Compound  Symmetry  Case  Method  Remark  Result
Ti3ZrC3  Cmcm  -  r²SCAN  -  calculated band-gap energy 0.00 eV
beta-tungsten trioxide  No. 60  -3% biaxial strain parallel to (001)  HSEsol  doubtful  hole eff. mass (directional harmonic avg.) 1.660 m_0
Sc₆Sn₂N  No. 164  -  r²SCAN  -  density of states within about 0.2 eV of the Fermi energy 1.210 states/eV per atom
PbMgSn3Se2Te3  Amm2  -  r²SCAN  -  a-axis length 6.209 angstrom; lattice parameter b 6.211 angstrom; lattice parameter c 31.10 angstrom; mass density 6.248 g cm⁻³; avg. NN distance rNN 2.939 angstrom; minimum first-shell coordination distance d_min of Sn 2.818 angstrom
Rb2LiAuH6  I4/mmm  +1% uniaxial strain along [100]  HSE  doubtful  hole eff. mass (directional harmonic avg.) 0.863 m_0
coesite (silica)  -  +0.8% biaxial strain parallel to (010)  HSE  -  longest Si–neighbour distance in the first coordination sphere 1.621 angstrom; out-of-plane strain normal to (010) -0.421 %
La₂GaAl₂Pb  No. 187  -  r²SCAN  -  E_f -0.60 eV per atom
LaRuMnSi₂  No. 5  -  HSE  -  density of states within about 0.4 eV of the Fermi energy 0.376 states/eV per atom; spin polarization P close to the Fermi level -1.55 %; maximum spin magnetic moment on a single atom 4.012 μB